Simulation summary

BaAg2 (space group P6/mmm) | r²SCAN | 450 nm reflectance: 52 % | 550 nm reflectance: 58 % | 633 nm reflectance: 59 % | 650 nm reflectance: 59 %